Calculated properties

| formula | symmetry | functional | result |
|---|---|---|---|
| Co$_{6}$TaW | Pmm2 | PBEsol | mean density of states in a window of roughly ±0.2 eV centred on E$_{F}$ 0.934 states/eV per atom; spin polarization around the Fermi energy -1.37 %; max. atomic spin moment m$_{s}$ 0.629 Bohr magnetons |
| I$_{6}$KSc$_{2}$ | P$\bar{3}$1m | optPBE-vdW | mean density of states in a window of roughly ±0.2 eV centred on E$_{F}$ 1.302 states/eV per atom |